DFT results

a-GaZnO (Ga:Zn = 1:2), O atom (bonded to 4 Zn; 2.68 Å from the defect) at an O vacancy holding two H (charge 0; as two H on metals; the missing O was bonded to 1 Ga and 3 Zn; nearest metals Ga at 1.7 Å, Zn at 2.2 Å, Zn at 2.4 Å, Zn at 2.5 Å and Zn at 3.3 Å)
functional: HSE06 on r2SCAN geometries
remark: such values missed their lab check; a learned potential made the glass; includes a lasting rearrangement of the glass
oxygen-17 quadrupolar coupling C_Q: 3.17 MHz